DFT results

Crystal & Space group & System & Theory & Density of states within about 0.2 eV of the Fermi energy [states/eV per atom] \\
\hline
ScAgSn intermetallic & P6$_3$mc & (10$\bar{1}$0)-oriented surface, 11.8-Å-thick slab & r²SCAN & 0.441 \\
Au$_2$Zn$_3$ intermetallic & Fdd2 & (100)-oriented surface, 9.2-Å-thick slab & HSE & 0.265 \\